First-principles data

half-Heusler BiRhHf / DFT-PBEsol / mean electron effective mass 0.12 m_e
Fr2AgSbBr2Cl4 [I4/mmm] / TM / mean electron effective mass 0.34 m_e
BaGeF₄ [No. 38] / LDA+SOC / mean electron effective mass 0.63 m_e
Ga₂MgTe₄ [No. 82] / WC (remark: doubtful) / mean electron effective mass 0.27 m_e
AgSrPO₄ [No. 63] / SOGGA11 / mean electron effective mass 0.50 m_e
GaAl₃Se₆ [No. 8] / DFT-r2SCAN / mean electron effective mass 0.42 m_e
Ag2MgI4 [P-42m] / DFT-PBEsol / mean electron effective mass 0.23 m_e
CaNaTeI [No. 160] / DFT-r2SCAN / mean electron effective mass 0.59 m_e
In5GaAs4Sb2 [C222] / DFT-HSE06 (remark: doubtful: the gap is so narrow that the bands may be inverted) / mean electron effective mass 0.02 m_e
Rb2Cs2Zn4AsP3 [Cm] / DFT-PBEsol (remark: doubtful) / mean electron effective mass 0.37 m_e
Be₂Na₂AsP [No. 12] / DFT (LDA) / mean electron effective mass 0.55 m_e
Cd₂BeSTe₂ [No. 8] / DFT-r2SCAN / mean electron effective mass 0.15 m_e